DFT results

formula, symmetry, case, theory, result
MgO, Fm-3m, Al on Mg's site next to Ti on Mg's site, PBE0, "complex binding energy (Al_Mg^{+} + Ti_Mg^{2+} → (Al_Mg–Ti_Mg)^{3+}, > 0 is attractive) -0.82 eV; complex binding energy (Al_Mg^{+} + Ti_Mg^{+} → (Al_Mg–Ti_Mg)^{2+}, > 0 is attractive) -0.39 eV; complex binding energy (Al_Mg^{+} + Ti_Mg^{0} → (Al_Mg–Ti_Mg)^{+}, > 0 is attractive) 0.01 eV"
CdBeTe2, "Pmc2_1, No. 26", "(010) face, Cd-terminated, with Te beneath, from the bulk band edges", r2SCAN+rVV10, electron affinity χ 3.24 eV
Bi3AsS6, "P2_1/m, No. 11", "(10-2) face, S-terminated, with S and BiAsS2 beneath", r2SCAN+rVV10, surface energy σ 0.27 J/m2
MgMo2Si2, "P4/mbm, No. 127", "(100) face, terminated by half a plane of Mg, with Si beneath", r2SCAN meta-GGA, surface energy σ 2.20 J/m2